| crystal | functional | valence offset (film less substrate) [eV] | conduction offset (film less substrate) [eV] |
|---|---|---|---|
| trigonal MgBr2(0001)/orthorhombic InPO4(010) | r2SCAN+rVV10 with HSE06 band edges | 1.65 | 2.59 |
| rhombohedral InGaZnO4(11-20)/rhombohedral ZnPdF6(01-12) | r2SCAN+rVV10 with HSE06 band edges | 2.49 | 1.57 |
| P-43m Cu3VS4(110) on Pnma TcP3(100) | r2SCAN+rVV10 with HSE06 band edges | -0.35 | 0.70 |
| hexagonal WS2(0001)/cubic GaP(110) | r2SCAN+rVV10 with HSE06 band edges | 0.41 | -0.30 |